First-principles data

- SiH2I2 adsorbed on Si-terminated IrSi(011) (axes b < a < c) precovered with 4.4 PF3 per nm², surface cell area 1.57 nm²: rev-vdW-DF2 intra-adsorbate I–Si bond length 2.45 Å, intra-adsorbate Si–H bond length 1.49 Å